DFT results

compound; space group; functional; result
Zr6CoGa2H10; P-62c; r2SCAN; "mean Bader atomic volume of zirconium 14.4 Å3; mean Bader atomic volume of cobalt 11.8 Å3; mean Bader atomic volume of gallium 23.4 Å3; mean Bader atomic volume of hydrogen 5.4 Å3"
yttrium zinc silicide Y5ZnSi2; I4/mcm; r2SCAN; "mean Bader atomic volume of yttrium 19.6 Å3; mean Bader atomic volume of zinc 40.9 Å3; mean Bader atomic volume of silicon 30.8 Å3"
CdBiSe2Br; C2/m; r²SCAN+rVV10; "mean Bader atomic volume of bismuth 24.8 Å3; mean Bader atomic volume of cadmium 17.6 Å3; mean Bader atomic volume of selenium 29.6 Å3; mean Bader atomic volume of bromine 34.5 Å3"
KMnCl3; Pnma; r²SCAN+U; "mean Bader atomic volume of potassium 20.7 Å3; mean Bader atomic volume of manganese 11.6 Å3; mean Bader atomic volume of chlorine 30.3 Å3"
intermetallic NbFe6Al6; Immm; r2SCAN; "mean Bader atomic volume of niobium 17.0 Å3; mean Bader atomic volume of iron 17.0 Å3; mean Bader atomic volume of aluminum 9.2 Å3"
YRh2Ga3; Cmcm; r2SCAN; "mean Bader atomic volume of yttrium 16.1 Å3; mean Bader atomic volume of rhodium 19.8 Å3; mean Bader atomic volume of gallium 15.7 Å3"
Cu3PdBr8; C2/m; r²SCAN+U+rVV10; "mean Bader atomic volume of copper 12.5 Å3; mean Bader atomic volume of palladium 18.1 Å3; mean Bader atomic volume of bromine 31.6 Å3"
AgZn5Al; C2/c; r2SCAN; "mean Bader atomic volume of silver 19.4 Å3; mean Bader atomic volume of zinc 15.4 Å3; mean Bader atomic volume of aluminum 13.6 Å3"
sodium lithium bromide Na5Li3Br8; R-3m; r2SCAN; "mean Bader atomic volume of sodium 9.4 Å3; mean Bader atomic volume of lithium 4.2 Å3; mean Bader atomic volume of bromine 40.9 Å3"
intermetallic RhGa2Sn; Cmcm; r2SCAN; "mean Bader atomic volume of rhodium 19.0 Å3; mean Bader atomic volume of gallium 15.8 Å3; mean Bader atomic volume of tin 19.6 Å3"
strontium yttrium silicide SrYSi3; Cmcm; r2SCAN; "mean Bader atomic volume of strontium 18.4 Å3; mean Bader atomic volume of yttrium 17.5 Å3; mean Bader atomic volume of silicon 24.9 Å3"
cesium oxide Cs7O; P-6m2; r2SCAN; "mean Bader atomic volume of cesium 104.2 Å3; mean Bader atomic volume of oxygen 20.0 Å3"
intermetallic Mg8NiGa2; C2/m; r2SCAN; "mean Bader atomic volume of magnesium 8.1 Å3; mean Bader atomic volume of nickel 52.4 Å3; mean Bader atomic volume of gallium 47.5 Å3"
intermetallic Sc2CrCo3; P6_3/mmc; r2SCAN; "mean Bader atomic volume of scandium 11.1 Å3; mean Bader atomic volume of chromium 15.0 Å3; mean Bader atomic volume of cobalt 16.6 Å3"
TiVGaC; P-3m1; r2SCAN; "mean Bader atomic volume of titanium 9.4 Å3; mean Bader atomic volume of vanadium 9.7 Å3; mean Bader atomic volume of gallium 19.8 Å3; mean Bader atomic volume of carbon 11.7 Å3"
CaYCu3; Cmcm; r2SCAN; "mean Bader atomic volume of calcium 16.2 Å3; mean Bader atomic volume of yttrium 16.2 Å3; mean Bader atomic volume of copper 23.2 Å3"
Mo2WTe4Se2; P3m1; r²SCAN+rVV10; "mean Bader atomic volume of tungsten 15.2 Å3; mean Bader atomic volume of molybdenum 15.7 Å3; mean Bader atomic volume of tellurium 30.2 Å3; mean Bader atomic volume of selenium 27.2 Å3"
potassium copper niobium selenide K3Cu3Nb2Se8; C2/c; r²SCAN+rVV10; "mean Bader atomic volume of potassium 22.5 Å3; mean Bader atomic volume of copper 14.8 Å3; mean Bader atomic volume of niobium 15.0 Å3; mean Bader atomic volume of selenium 35.8 Å3"
MgBeTe2; P-4m2; r²SCAN+rVV10; "mean Bader atomic volume of magnesium 7.3 Å3; mean Bader atomic volume of beryllium 3.3 Å3; mean Bader atomic volume of tellurium 49.9 Å3"
intermetallic Ce4Ni6Al23; C2/m; r2SCAN; "mean Bader atomic volume of cerium 20.9 Å3; mean Bader atomic volume of nickel 27.5 Å3; mean Bader atomic volume of aluminum 13.1 Å3"
potassium zinc uranium telluride KZnUTe3; P2_1/m; r²SCAN+rVV10; "mean Bader atomic volume of potassium 22.4 Å3; mean Bader atomic volume of zinc 16.2 Å3; mean Bader atomic volume of uranium 24.1 Å3; mean Bader atomic volume of tellurium 46.9 Å3"
intermetallic Y2VRu3; P6_3/mmc; r2SCAN; "mean Bader atomic volume of yttrium 14.5 Å3; mean Bader atomic volume of vanadium 11.7 Å3; mean Bader atomic volume of ruthenium 21.6 Å3"
K3YAs2O8; P-3m1; r2SCAN; "mean Bader atomic volume of potassium 19.2 Å3; mean Bader atomic volume of yttrium 12.2 Å3; mean Bader atomic volume of arsenic 7.8 Å3; mean Bader atomic volume of oxygen 17.2 Å3"
intermetallic Mg2In9Sn; P4/mmm; r2SCAN; "mean Bader atomic volume of magnesium 8.7 Å3; mean Bader atomic volume of indium 28.4 Å3; mean Bader atomic volume of tin 28.3 Å3"
intermetallic La3Ag4Zn4; Immm; r2SCAN; "mean Bader atomic volume of lanthanum 24.0 Å3; mean Bader atomic volume of silver 24.0 Å3; mean Bader atomic volume of zinc 20.1 Å3"
sodium calcium protactinium sulfide Na3Ca2PaS6; C2/m; r2SCAN; "mean Bader atomic volume of sodium 9.5 Å3; mean Bader atomic volume of calcium 13.2 Å3; mean Bader atomic volume of protactinium 18.6 Å3; mean Bader atomic volume of sulfur 34.0 Å3"
LaSbO4; I41/a; r2SCAN; "mean Bader atomic volume of lanthanum 17.6 Å3; mean Bader atomic volume of antimony 11.0 Å3; mean Bader atomic volume of oxygen 14.4 Å3"
C5HN7; P2_1/c; r²SCAN+rVV10; "mean Bader atomic volume of carbon 8.3 Å3; mean Bader atomic volume of hydrogen 2.2 Å3; mean Bader atomic volume of nitrogen 16.8 Å3"
calcium tungstate (CaWO4); I4_1/amd; r2SCAN; "mean Bader atomic volume of calcium 11.8 Å3; mean Bader atomic volume of tungsten 11.3 Å3; mean Bader atomic volume of oxygen 16.8 Å3"
intermetallic MgPdZn6; C2/m; r2SCAN; "mean Bader atomic volume of magnesium 5.9 Å3; mean Bader atomic volume of palladium 20.2 Å3; mean Bader atomic volume of zinc 16.0 Å3"
lanthanum rhodium indium antimonide La2Rh4InSb3; P-4m2; r2SCAN; "mean Bader atomic volume of lanthanum 22.4 Å3; mean Bader atomic volume of rhodium 21.4 Å3; mean Bader atomic volume of indium 18.8 Å3; mean Bader atomic volume of antimony 22.6 Å3"
TcSCl3; P1; r²SCAN+rVV10; "mean Bader atomic volume of technetium 13.0 Å3; mean Bader atomic volume of sulfur 25.1 Å3; mean Bader atomic volume of chlorine 28.0 Å3"